Computed values

compound; symmetry; system; functional; remark; result; measured
AlF3; Fd-3m; temperature: 300; DFT (r2SCAN); -; "largest principal value of the r2SCAN BTE lattice thermal conductivity tensor at 300 K 13.98 W/(m·K); Tr(κ_L)/3 of the isotopically pure material at 300 K (BTE, r2SCAN functional) 13.98 W/(m·K); relative weight of four-phonon processes in the scattering of heat-conducting phonons at 300 K (r2SCAN Boltzmann transport) 4.1 %; MFP below which phonons contribute 50% of κ_lat at 300 K (r²SCAN, BTE) 48.3 nm; phononic thermal conductivity κ_ph parallel to the crystallographic a axis at 300 K from the BTE at the r2SCAN level 13.98 W/(m·K); lattice thermal conductivity along the b axis at 300 K (BTE, r2SCAN) 13.98 W/(m·K)"; AlF3 (phase not stated): thermal conductivity = 0.31 W/(m K) (cross-plane, 0.194-0.544 um film on sapphire)
orthorhombic PbCu2Ge2O7; #63; temperature: 300; Boltzmann equation in PET-OMat, on a structure that the potential relaxed and DFT didn't; -; "directionally averaged lattice contribution to the thermal conductivity at 300 K (MLFF + BTE) 1.86 W/(m·K); MLIP-BTE lattice thermal conductivity κ_L in the best-conducting direction at 300 K 2.19 W/(m·K); κ_L along the lowest-κ direction at 300 K (MLIP, BTE) 1.34 W/(m·K); lattice thermal conductivity anisotropy ratio κ_max/κ_min at 300 K (BTE, machine-learned potential) 1.63; isotropic average of κ_l at 300 K in the absence of isotopic disorder (MLFF-based Boltzmann transport calculation) 1.87 W/(m·K); average phonon linewidth-to-frequency ratio at 300 K from the Boltzmann transport equation with a machine-learned interatomic potential 3.39 %"; -
cubic MnFe3Co4; #229; -; DFT (r2SCAN); -; "calculated density 8.27 g/cc; decomposition energy (negative if stable) -2 meV/atom; cohesive energy E_c 4.74 eV atom⁻¹; electronic DOS g(E_F) 0.17 per eV per atom"; -
monoclinic SiO(SO3); #14; -; DFT (r2SCAN); -; mean atomic volume 14.3 Å3/atom; -
stannite Cu2HgSiTe4; I-42m; -; r²SCAN+rVV10; -; largest principal value of the r2SCAN BTE lattice thermal conductivity tensor at 300 K 2.81 W/(m·K); -
orthorhombic Lu2ZrS5; #62; -; r²SCAN+rVV10; -; calculated bandgap energy 1.64 eV; -
monoclinic Ca5Hg7O12; #15; -; r²SCAN0; -; "calculated direct band gap 3.81 eV; calculated density 7.29 g/cc; decomposition energy (negative if stable) 28 meV/atom"; -
Rb2Si4O9; P21/m; -; DFT (r2SCAN); -; mean atomic volume 17.8 Å3/atom; -
Li3SnGe2; Cmcm; -; r²SCAN, for the best-conducting or the mean polarisation; above a zero of ε1 at 5.52 eV that is too damped to count; ħω_p of the lowest plasmon (most conductive polarisation or polarisation average) 14.29 eV; -
tetragonal MgNb2Si2; #127; (310) slab; DFT (r2SCAN); -; E_surf 1.90 J/m²; -
Tl2Ni2O7; C2; -; r²SCAN+U; -; E_form -0.67 eV atom⁻¹; -
triclinic BaW6Br3Cl11; #1; -; DFT (r2SCAN); -; mean atomic volume 29.9 Å3/atom; -